DFT results

At the PBEsol level, a neutral O-site vacancy (next to 3 Ir) in MoIr₃O₈ in R3̄ (24-atom supercell) shows a DOS near EF (about ±0.4 eV) of 0.349 states/eV per atom.
At the r2SCAN level, Sc₂Pb₃Ge in Pm shows a DOS near EF (about ±0.4 eV) of 0.537 states/eV per atom, a polycrystalline shear modulus in the Voigt-Reuss-Hill approximation of 27.14 GPa, a Young's modulus (Voigt–Reuss–Hill average) of 71.06 GPa, a ΔH_mix relative to ScGe₂ (Cmcm) and ScPb₂ (Cmcm) of 67.40 meV/atom, a νH of 0.309 and a vL (polycrystal) of 3.304 km s⁻¹.